Computed values

| Compound | Symmetry | Functional | E_f [eV per atom] |
|---|---|---|---|
| ordered In0.75Al0.25Sb | Pc | hybrid DFT (HSE06) | -0.2 |
| Y3RhPd2Ga3 | P-62m | PET-OMAD-S (machine-learned potential) | -0.9 |